Simulation summary

## a-Zr0.7La0.3O1.59N0.18 gate dielectric on 4H-SiC
r2SCAN results
remark: a learned potential made the glass
ρ (insulator): 5.484 g cm⁻³
optical dielectric constant of the insulator: 4.589

## Fm-3m TiN(100) on I41/amd HfSiO4(110)
r2SCAN+rVV10 results
shortest nearest-neighbor distance across the interface: 2.15 Å
interface dipole (ID): -1.07 eV